DFT results

Crystal, Case, Functional, Remark, Result
V_O–H pair near the SiO2/GaN heterointerface on the polar faces, "SiO2/GaN interface #2 (N-polar, (000-1)), 1.4 Å on the amorphous SiO2 side", TASK, one site in one model; one charge is only metastable; the passivant doesn't stay bonded at the defect; its depth differs with its charge; the same calculation in HSE06 missed its lab check, "ε(+1/-1) − E_VBM, GaN 3.13 eV"
exchange reaction HfH2I2(g) + BH3(g) → HfH3I(g) + BH2I(g), -, r2SCAN-D4//ωB97X-D3(BJ), not checked against measurements, H(products) − H(reactants) at 298 K 127.9 kJ/mol
"amorphous HfO2 slab, bare before O was replaced by 2 Br at 2.5 per nm²", "recoil ejection of Hf from the surface, kick along the outward normal to the Hf atom, which has 3 Hf-O and 4 Hf-Br bonds to the surface and lies 1.62 Å below the highest atom, 1.19 nm² cell at 0 K, one trajectory after a recoil of 12.24 eV, the departing fragment being the kicked atoms with any ligands that hung on them, less any that have broken away", r2SCAN molecular dynamics, "may be off, as the trajectory didn't conserve energy well; a learned potential made the glass", drag-back force on the escaping fragment at 335.92 fs 1.67 eV/Å; drag-back force on the escaping fragment at 434.92 fs 0.87 eV/Å; drag-back force on the escaping fragment at 710.91 fs -0.50 eV/Å; drag-back force on the escaping fragment at 848.9 fs 0.66 eV/Å
Ti substituting for Si at the coincidence interface of tetragonal WSi2(110) with N-terminated TiN(111), "substituting on the most open Si site, one solute atom per 0.71 nm², matched at 4:9 surface cells, rotated by 0.2°, TiN strained by 1.2% and 0.4%", r²SCAN, "not checked against measurements; an idealized interface, with no sites tried inside the TiN; the solute relaxes over 1 Å off that site", energy of the segregated solute minus that of the solute on a substitutional site in bulk WSi2 -1.99 eV